Al3Sc (#221), randomly distributed substitutional Hf on Sc sites, 12.0 defects per 100 lattice sites, i.e. 48% of the Sc sublattice by PBEsol → typical distance from Hf to the nearest Hf 4.06 Å, typical distance from Hf to the nearest Sc 4.06 Å, typical distance from Hf to the nearest Al 2.87 Å, typical distance from Sc to the nearest Sc 4.06 Å, typical distance from Sc to the nearest Al 2.87 Å, typical distance from Al to the nearest Al 2.87 Å